Calculated properties

Crystal & Case & Method & Remark & Total electron ionization cross section at 50 eV [Å²] & Total electron ionization cross section at 70 eV [Å²] & Total electron ionization cross section at 100 eV [Å²] & Total electron ionization cross section at 200 eV [Å²] & Total electron ionization cross section at 500 eV [Å²] & Total electron ionization cross section at 1000 eV [Å²] \\
\hline
gaseous VEt4 & name: tetraethylvanadium & binary-encounter-Bethe (BEB) theory on Hartree-Fock orbitals with an ωB97M-V threshold & not checked against measurements & 24.7 & 26.3 & 25.6 & 20.4 & 12.0 & 7.29 \\
gaseous TiCp2 & name: bis(cyclopentadienyl)titanium & binary-encounter-Bethe (BEB) theory on G0W0 levels//ωB97X-D3(BJ) & not checked against measurements & 28.0 & 29.2 & 28.2 & 22.2 & 13.0 & 7.86 \\
gaseous Ti(NMe2)3(OSiH3) & name: tris(dimethylamido)(siloxo)titanium & binary-encounter-Bethe (BEB) theory on Hartree-Fock orbitals with an ωB97M-V threshold & not checked against measurements & 29.8 & 31.9 & 31.3 & 25.1 & 14.8 & 9.01 \\
gaseous TiO(OH) & name: hydroxooxotitanium & binary-encounter-Bethe (BEB) theory on G0W0 levels//ωB97X-D3(BJ) & not checked against measurements & 7.58 & 8.22 & 8.28 & 7.00 & 4.35 & 2.70 \\
gaseous PtCp2 & name: bis(cyclopentadienyl)platinum & binary-encounter-Bethe (BEB) theory on Hartree-Fock orbitals with an ωB97M-V threshold & not checked against measurements & 27.0 & 28.4 & 27.5 & 21.9 & 12.9 & 7.82 \\
gaseous Ga(MeCp)Me & name: methyl(methylcyclopentadienyl)gallium & binary-encounter-Bethe (BEB) theory on G0W0 levels//ωB97X-D3(BJ) & not checked against measurements & 21.3 & 22.2 & 21.4 & 16.9 & 10.0 & 6.17 \\
gaseous Ir(chd) & name: (1,3-cyclohexadiene)iridium & binary-encounter-Bethe (BEB) theory on G0W0 levels//ωB97X-D3(BJ) & not checked against measurements & 23.8 & 24.5 & 23.5 & 18.3 & 10.6 & 6.42 \\
gaseous HfCl2(NEtMe) & name: dichloro(ethylmethylamido)hafnium & binary-encounter-Bethe (BEB) theory on G0W0 levels//ωB97X-D3(BJ) & not checked against measurements & 22.0 & 22.9 & 22.0 & 17.1 & 9.90 & 5.97 \\